Computed values

barium gallium oxide (Ba₄Ga₂O₇) [P2₁/c], Mg substituting for Ga, 4e site (0.07, 0.07, 0.2) | r2SCAN with HSE06 band edges | zero phonon line (electron capture at charge 0) 3.83 eV | relaxation energy (electron capture at charge 0) 1.39 eV | mean phonon energy (electron capture at charge 0) 45 meV | lower bound on the Huang Rhys factor (electron capture at charge 0) 30.9 | classical barrier to nonradiative capture (electron capture at charge 0) 1.07 eV | emission peak if radiative (electron capture at charge 0) 2.44 eV
SrCa2BiN [P4/mmm], O on Bi's site | r2SCAN+rVV10 with HSE06 band edges | zero phonon line (electron capture at charge +1) 0.50 eV | relaxation energy (electron capture at charge +1) 0.39 eV
Ca3WO6 [P21/c], interstitial O | r2SCAN with HSE06 band edges (remark: further charges may be stable) | zero phonon line (hole capture at charge -2) 2.88 eV | relaxation energy (hole capture at charge -2) 1.24 eV | emission peak if radiative (hole capture at charge -2) 1.65 eV | emission width at 300 K (hole capture at charge -2) 0.66 eV
Co3InSnS2 [R-3m], Sn vacancy | r2SCAN with HSE06 band edges | zero phonon line (electron capture at charge +1) 0.37 eV | relaxation energy (electron capture at charge +1) 0.06 eV | emission peak if radiative (electron capture at charge +1) 0.30 eV | emission width at 300 K (electron capture at charge +1) 0.14 eV
AgMoO₂(PO₄) [P2₁/c], Sr substituting for Ag, 4e site (0.08, 0.21, 0.13) | r2SCAN with HSE06 band edges (remark: further charges may be stable) | zero phonon line (hole capture at charge 0) 2.43 eV | relaxation energy (hole capture at charge 0) 0.68 eV | mean phonon energy (hole capture at charge 0) 86 meV | classical barrier to nonradiative capture (hole capture at charge 0) 1.12 eV | emission peak if radiative (hole capture at charge 0) 1.75 eV | emission width at 300 K (hole capture at charge 0) 0.59 eV
WO₂Cl₂ [Pmc2₁], Se substituting for Cl | r2SCAN+rVV10 with HSE06 band edges (remark: further charges may be stable) | zero phonon line (hole capture at charge -1) 2.28 eV | relaxation energy (hole capture at charge -1) 0.75 eV | mean phonon energy (hole capture at charge -1) 50 meV | lower bound on the Huang Rhys factor (hole capture at charge -1) 14.9 | classical barrier to nonradiative capture (hole capture at charge -1) 0.78 eV | emission peak if radiative (hole capture at charge -1) 1.53 eV
potassium sodium tin phosphide (K₃Na₂SnP₃) [Cmce], Na on the Sn site | r2SCAN+rVV10 with HSE06 band edges (remark: further charges may be stable) | zero phonon line (electron capture at charge 0) 1.40 eV | relaxation energy (electron capture at charge 0) 0.17 eV | emission peak if radiative (electron capture at charge 0) 1.23 eV | emission width at 300 K (electron capture at charge 0) 0.22 eV
Al2Si2O7 [C2/c], Al vacancy | r2SCAN with HSE06 band edges | zero phonon line (electron capture at charge -2) 3.63 eV | relaxation energy (electron capture at charge -2) 1.57 eV | mean phonon energy (electron capture at charge -2) 86 meV | lower bound on the Huang Rhys factor (electron capture at charge -2) 18.2 | classical barrier to nonradiative capture (electron capture at charge -2) 0.68 eV | emission peak if radiative (electron capture at charge -2) 2.06 eV